DFT results

diamond-cubic Ge in Fd$\bar{3}$m, no. 227, substitutional W (W$_{Ge}$), at the measured lattice, charge 0, spin 1, about Td symmetry, nucleus: Ge with 3 Ge at 2.45 Å and 1 W at 2.48 Å, 2.48 Å from the atom with the most spin, mean of 4 alike by r²SCAN on HSE06 geometries (remark: the isotropic part lacks core polarization) → isotropic ⁷³Ge hyperfine coupling a 12.5 MHz, axial ⁷³Ge hyperfine coupling b (A∥ = a + 2b) 0.52 MHz